Computed values

crystal, case, functional, remark, "EB of occupied level 7 (numbered from the HOMO, degenerate levels grouped) [eV]", "EB of occupied level 8 (numbered from the HOMO, degenerate levels grouped) [eV]", "EB of occupied level 9 (numbered from the HOMO, degenerate levels grouped) [eV]", "EB of occupied level 10 (numbered from the HOMO, degenerate levels grouped) [eV]", "EB of occupied level 11 (numbered from the HOMO, degenerate levels grouped) [eV]", "EB of occupied level 12 (numbered from the HOMO, degenerate levels grouped) [eV]"
gaseous Ru(CO)2(PH3), name: dicarbonyl(phosphine)ruthenium, G0W0@ωB97X-D3(BJ)//ωB97X-D3(BJ), not checked against measurements, 14.5, 14.6, 14.6, 15.0, 15.2, 15.5